According to PBE, B2 HfPt (Pm-3m) has a density of 16.73 g/cm³, an energy above competing phases of 167 meV/atom, a cohesive energy of 6.92 eV/atom and a states at Fermi level of 0.78 per eV per atom.
According to r²SCAN, CoGa3Ir2Th3 (P-62m) (non-spin-polarized) has a density of 12.44 g/cm³, a cohesive energy of 5.85 eV/atom and a states at Fermi level of 0.59 per eV per atom.
At the r2SCAN+rVV10 level, LaSb2Zn (P4/nmm) shows a volume of 26.1 Å³/atom.
At the HSE06+D3 level, orthorhombic silicon disulfide shows a computed least direct gap of 4.24 eV, a density of 2.20 g/cm³ and an energy above competing phases of 9 meV/atom. In experiments on it, the density is 2.02 g/cm³ (orthorhombic).
At the PBE level, Cs2SbTaTe2 (Cmcm) shows a net moment of 0.00 μB/atom.
At the r²SCAN level, Mn4Ni5As4 (P-43m) shows a density of 7.41 g/cm³, an energy above competing phases of 61 meV/atom, a cohesive energy of 4.00 eV/atom and a states at Fermi level of 0.52 per eV per atom.
According to PBE, CuKMnS2 (Imma) has a net moment of 0.00 μB/atom.
At the r2SCAN+U fit to orders, Monte Carlo level, La2ZnNiO5 (Ima2) (transition: Néel) shows a Néel temperature by the fit to orders of 220 K.
At the r2SCAN+rVV10 level, SrCaCu2O4 (P4/mmm) shows a volume of 12.2 Å³/atom.
According to an optimally tuned hybrid (PBE-based), Ca2CdP2 (Cmc21) has a tuned share of exact exchange at short range of 22.6 % and a spread of the Wannier function that it's tuned on of 3.16 Å².
At the r²SCAN level, NiSi2Y (Immm) shows a density of 5.23 g/cm³, an energy above competing phases of 91 meV/atom, a cohesive energy of 5.31 eV/atom and a states at Fermi level of 0.35 per eV per atom.
At the r2SCAN+U level, F3Mn2NbO3 (P2_1) shows a largest altermagnetic splitting of 0.21 eV, a mean altermagnetic splitting of 0.063 eV and a lead of the best altermagnetic order over the best other of 2.9 meV per magnetic atom.